DFT results

orthorhombic Zr2Zn3 (space group Cmcm), (001) slab, 4.2 Å thin film; LDA; density of states N(E) averaged over approximately E_F ± 0.2 eV 1.021 states/eV per atom
Ca2Pd2Bi, thin (100)-oriented layer, roughly 8 angstroms thick, using the ordered phase's crystallographic axes, outermost calcium atoms replaced by strontium; PBEsol (remark: doubtful); density of states N(E) averaged over approximately E_F ± 0.2 eV 0.411 states/eV per atom
CaRh2GaGe (space group I4mm), (100) surface, 6.2 Å film; r2SCAN+SOC; density of states N(E) averaged over approximately E_F ± 0.2 eV 0.622 states/eV per atom
cubic IrRhZnSn (space group F-43m), (110) slab, 6.6 Å thin film; r2SCAN; density of states N(E) averaged over approximately E_F ± 0.2 eV 0.579 states/eV per atom